Within LAK on r²SCAN geometries, an O atom (bonded to 1 In, 1 Ga and 2 Zn; 3.00 Å from the defect) at interstitial H (charge -1; as a hydroxyl; nearest metals Zn at 2.4 Å, Zn at 2.6 Å, In at 2.8 Å, Zn at 3.2 Å and In at 3.3 Å) in low-density non-crystalline InGaZnO4 (mass density 5.53 g/cm³) (remark: such values missed their lab check; a learned potential made the glass; metals trap two of the electrons, and in HSE06 such forms are almost never as stable as charge +1) is found to have a quadrupole coupling C_Q of ¹⁷O of 2.33 MHz. Within HSE06 on r²SCAN geometries, an O atom (bonded to 1 In and 3 Zn at 1.92 to 2.15 Å) in amorphous 3:1:1 indium-gallium-zinc oxide (defect-free, melt-quenched sample 1) (remark: such values missed their lab check; a learned potential made the glass) is found to have a quadrupole coupling C_Q of ¹⁷O of -3.64 MHz. An O atom (bonded to 1 In, 1 Ga and 2 Zn at 1.91 to 2.33 Å) in amorphous 4:2:3 indium-gallium-zinc oxide (defect-free, melt-quenched sample 4) was studied in r²SCAN with semicore states (remark: such values missed their lab check; a learned potential made the glass; the sign means little, as η is near 1), where its quadrupole coupling C_Q of ¹⁷O equals -2.32 MHz.